DFT results

[HSEsol] Ba2SbVO6 in #6: net magnetic moment = 0.08 μB/atom